Simulation summary

Calculations on atomic O adsorbed on bare Au(111) (coverage 0.86 per nm²) with rev-vdW-DF2 (remark: the real surface's reconstruction is left out) yield a shortest bond from adsorbate O to surface Au of 2.14 angstrom.